Calculated properties

compound, space group, case, theory, remark, result
"Cl-covered NiAl(110) at a coverage of 8.7 Cl atoms/nm², starting from the clean surface", -, "reaction HCl(g) → Cl(surface) + 1/2 H2(g), 0.92 nm² surface cell", rev-vdW-DF2//r²SCAN+rVV10, r2SCAN+rVV10 missed its lab check, ΔEr averaged over coverage from 0 to this value -1.13 eV
"zinc-blende-type Al0.75Sc0.25N alloyed with Ca and Hf at cation fractions of 2.08% and 2.08%, respectively", -, "zero pressure, one Al34Sc12HfCaN48 SQS", r²SCAN+rVV10, not checked against measurements, total energy relative to the wurtzite structure 115.8 meV per formula unit
single Li atom on free-standing ML 1H-MoSe2 with a pair of nearest-neighbour vacant Se columns, -, -, rev-vdW-DF2 on r²SCAN+rVV10 geometries, the same calculation in r2SCAN+rVV10 missed its lab check, "E_bind at the most favourable binding site, free-atom reference, positive when bound 3.00 eV; transition-state energy for penetration relative to the free atom -1.59 eV; energy relative to an adatom on the pristine sheet at its deepest site -1.60 eV; ΔETS for passing through the sheet (ref. adatom on pristine sheet) -0.19 eV"
the reaction AlH(CH3)F* → Al(CH3)F* + H* on Al-terminated Al3Ta(110), -, -, rev-vdW-DF2, this method puts whole depositions too far uphill, ΔEr (each adsorbed species calculated separately) 0.64 eV
4H-silicon carbide, P63mc, "vanadium incorporated on the carbon sublattice, polytype 4H, cubic-like (k) C position, uncharged, 3 unpaired e⁻, V displaced on relaxation to an interstitial-like position next to the vacated site, 1E20 defects/cm3, directional mean", PBEsol (partly with r²SCAN force constants) + T-matrix and Boltzmann transport, "the same calculation in r2SCAN missed its lab check; leaves out scattering by the defect's spin or reorientation; from a small supercell, whose images affect the defect strongly", phonon thermal conductivity degradation (T = 300 K) 64 %; defect-induced thermal resistivity at room temperature 4.1 m K/kW
"aqueous Si(OSiH3)2Cl-OSiH3 + H3PO4 reaction (Si–O cleavage, SiO2 cluster model)", -, "associative attack at 1 molar etchant, with 3 more water molecules included explicitly", PBE0-D3(BJ)/SMD//B3LYP-D4, this method missed its lab check, maximum Gibbs energy rise from the reactants or any minimum to a later transition state at 25 °C 71.5 kJ mol⁻¹; base-10 logarithm of the per-bond Eyring rate in s⁻¹ at 25 °C and an etchant concentration of 1 mol L⁻¹ 0.3
CHCHCHCCHO* + O* → CHCHCHCCO* + OH* step on the (111) surface of Cu, -, -, RPBE//rev-vdW-DF2, not checked against measurements, ΔEr (each adsorbed species calculated separately) -0.09 eV
HfZrO4, Pc, "La on Hf's site, polar orthorhombic phase, Hf and Zr in alternate (001) planes, charge 0, spin 1/2, about C1 symmetry, nucleus: Zr with 7 O at 2.03 to 2.27 Å, 2.27 Å from the atom with the most spin", DD-PBE0 on HSE06 geometries, "a lower, rearranged state exists; the defect's images may have set the spin's place; the isotropic part lacks core polarization", ⁹¹Zr anisotropic hyperfine coupling constant b (A∥ = a + 2b) -0.59 MHz
W(110)/w-AlN(0001)/W(110) capacitor in short circuit, -, "8 cation planes thick, bcc W strained to fit the film, abrupt single-domain model, polarized from bottom to top, with one N moved from the film's outermost layer into the electrode at the bottom interface, one per 42 Å², neutral cell, planes counted from the interface that the polarization points away from", r²SCAN+rVV10, not checked against measurements, defect-induced band shift in cation layer 7 with respect to the Fermi level 0.01 eV; defect-induced band shift in cation layer 8 with respect to the Fermi level 0.01 eV
hafnia, Pca21, Be_Hf defect, DD-RSH-CAM, this charge state isn't settled, "nearest-neighbour Be–O distance, charge state +2 1.61 Å; off-center displacement of Be (charge state +2) 0.95 Å; nearest-neighbour Be–O distance, charge state +1 1.58 Å; off-center displacement of Be (charge state +1) 1.00 Å; nearest-neighbour Be–O distance, charge state 0 1.61 Å; off-center displacement of Be (charge state 0) 0.82 Å"
monoclinic (P21/c) ZrO2 with Si on 6.25% of the cation sites and Ti on 6.25% of the cation sites, -, "stress-free, one quasi-random Zr28Si2Ti2O64 cell", r²SCAN+rVV10, the monoclinic phase is strongly distorted, density ρ 5.619 g/cm^3; effective polar-mode frequency 342 cm-1
GaN, P63mc, "P on N's site at the I2 stacking fault on (0001), charge 0", DFT (r2SCAN), -, "phosphorus Bader net charge at the nearest site to the fault plane -1.09 e; nearest-neighbour distance of P at the site closest to the fault plane 2.198 Å; Q_Bader(P), far from the fault -1.11 e; dNN(P) far from the fault 2.199 Å; V_rel (far from the fault) 14.4 Å3"
gas-phase reaction Se(OiPr)2 + NH3 → Se(NH2)(OiPr) + iPrOH, -, -, PBE0-D3(BJ)//ωB97M-V, not checked against measurements; the barrier from the reactants' complex may be much higher, "enthalpy of activation at 298 K (one step, relative to separated reactants) 125.3 kJ mol⁻¹"
hydroxylated m-ZrO2(-111) at a bridging OH coverage of 4.5 nm⁻², -, "surface Zr atom (bonded to 6 O, and to Cl of the adsorbate; 1.6 Å below the adsorbate-free surface's top heavy atom; one of 2 alike) beside the adsorbed product of the step O-H* + SiCl4 → O-SiCl3* + HCl, surface coverage 0.75 nm⁻²", HSE06 ΔSCF on r²SCAN+rVV10 geometries, "its lab check passed, but had no case like this; its calibration, in a metal, may not carry over; the product may have lower forms; less sure for a transition metal in a compound", Zr 3d5/2 XPS binding energy referred to the vacuum level of the surface before adsorption and calibrated to a single measured peak 186.12 eV
a-Si3N4 surface bearing 4.3 NH2 groups and 4.3 NH groups per nm², -, "tricarbonyl(trimethylenemethane)ruthenium adsorbed on a full inhibitor layer of butylamine (bound by BuNH2 → C4H11N*; 1.7 per nm²), less one molecule per cell,, 1.16 nm² supercell", rev-vdW-DF2//r²SCAN+rVV10, not checked against measurements; one patch of a glass that a learned potential made; the slab has a lower form, "molecular E_ads, negative for exothermic adsorption -0.63 eV"
gas-phase elimination of an atomic hydrogen anion from ZrH4⁻ to leave ZrH3, -, -, ωB97M-V//ωB97X-D3(BJ), not checked against measurements, dissociation energy (T = 0 K) 3.29 eV
pristine Co(0001), -, "full inhibitor layer of butanethiol (bound by BuSH → C4H9S* + ½ H2), inhibitor coverage 6.1 nm⁻² (molecules), 1.47 nm² cell", r²SCAN+rVV10, -, "average S-Co bond length to the surface 2.28 Å; mean net Bader charge of the largest adsorbed fragment per molecule -0.45 e; Δμz of the cell relative to the uninhibited surface, with z along the outward normal and positive meaning positive end outward 1.66 e Å"
a-InGaZnO (In:Ga:Zn = 5:1:3), -, "O atom (bonded to 3 In and 1 Zn; to 3 In without the defect; 3.63 Å from the defect) at an O vacancy holding one H (charge +1; as H on metal; the missing O was bonded to 3 In and 1 Zn; nearest metals Zn at 1.6 Å, In at 2.1 Å, In at 2.6 Å, Zn at 3.0 Å and In at 3.0 Å)", DFT (r2SCAN), "not checked against measurements; a learned potential made the glass; without the cell's charged background, about 0.2 eV higher per unit of positive charge; with the core hole its sign may differ", "ΔEB(O 1s, initial state) with respect to the pristine-film O average -0.34 eV; ΔEB(O 1s, initial state) with respect to the same site in the defect-free cell -0.09 eV"
reaction Rh(cod)* + O* → Rh(cyclo[CCH2CH2CHCHCH2CH2CH])* + OH* on Rh(211), -, "cod: 1,5-cyclooctadiene", RPBE//rev-vdW-DF2, -, activation energy Ea (reference: reactants adsorbed separately) 1.38 eV
"initially bare MgO(100), after adsorbing 11.4 HBr per nm²", -, "reaction HBr(g) → HBr(surface, split or whole), 1.41 nm² cell", (RPA+rSE)@PBEsol//r²SCAN+rVV10, "not checked against measurements; a rebuilt layer, which a real surface needn't reach", ΔEr averaged over coverage from 0 to this value -0.96 eV
Al(CH3)ClF adsorbed on the Al/Rh termination of RhAl(110), -, -, detailed balance with unit sticking on r²SCAN+rVV10//rev-vdW-DF2, "the same calculation in rev-vdW-DF2 missed its lab check on binding energies; some starts fell apart, so it may be short-lived", log10 of the rate constant for desorption in s⁻¹ at 200 °C -4.5; log10 of the rate constant for desorption in s⁻¹ at 300 °C -0.7; log10 of the rate constant for desorption in s⁻¹ at 400 °C 1.9
perovskite (SrTiO3)_8 containing 4 substitutional Ba at Sr positions, -, "one quasi-random cell, (001) film at +3% biaxial strain, space group Ama2, pseudocubic axes a ≤ b", r²SCAN+rVV10, "this method missed its lab check; for one orientation of the dopants; the cell is polar, so this may be a frozen ferroelectric's response; r2SCAN+rVV10 missed a lab check of how strain shifts anatase's soft mode; omits the quantum motion that keeps real SrTiO3 non-polar", wavenumber of the soft transverse optical phonon polarised along a 142 cm-1; frequency of the soft mode polarized along b 142 cm-1; soft TO mode frequency for E ∥ c 152 cm-1; proportion of the ionic dielectric response along a arising from the soft phonon 0.19; relative weight of the soft mode in the phonon part of the permittivity (E ∥ b) 0.19; soft-mode fraction of the ionic dielectric constant along c 0.20
amorphous InGaZnO4, -, "O atom (bonded to 2 In, 1 Ga and 1 Zn; 2.90 Å from the defect) at an O vacancy (charge 0; the missing O was bonded to 3 In and 1 Ga; nearest metals In at 1.5 Å, In at 2.1 Å, Ga at 2.5 Å, In at 2.8 Å and Ga at 3.5 Å)", DFT (r2SCAN), such values missed their lab check; a learned potential made the glass, ¹⁷O quadrupolar coupling constant C_Q -3.73 MHz; EFG asymmetry parameter η 0.35
amorphous In-Ga-Zn oxide (In:Ga:Zn = 2:1:2), -, "Zn atom (neighbours O at 1.93, 1.97 and 2.01 Å; H at 1.62 Å; nearest metal Zn at 3.00 Å; 1.62 Å from the defect) at interstitial H (charge -1; as H on metal; nearest metals Zn at 1.6 Å, In at 2.1 Å, Zn at 2.5 Å, Ga at 2.5 Å and Zn at 3.2 Å)", DFT (r2SCAN), such values missed their lab check; a learned potential made the glass; usually not the lowest form at this charge; includes a lasting rearrangement of the glass, ⁶⁷Zn C_Q 19.4 MHz; EFG asymmetry parameter η 0.65